## Fe5Ni6Si [C2/m], neutral Fe vacancy (next to 3 Fe, 8 Ni and 1 Si), 24-atom cell
DFT-HSE06 results
DOS within ~0.4 eV of E<sub>F</sub>: 0.354 states/eV per atom
spin polarisation in the vicinity of the Fermi level: -35.42 %
total magnetization of the cell: 34.02 μ_B
maximum site-projected spin moment: 3.377 μ_B